Calculated properties

1. bct elemental tin in I4/mmm, (100) facet, d_slab = 7.9 Å: DFT (PBEsol) WF 4.30 eV [lab value: Sn (I41/amd): work function = 4.4 eV ((100) face)]
2. thallium gallium selenide (TlGaSe2) in I4/mcm, (100) facet, d_slab = 7.8 Å: HSE06@PBE calculated energy band gap 1.32 eV [lab value: bulk TlGaSe2 (monoclinic, C2/c): band gap = 1.95 eV (indirect)]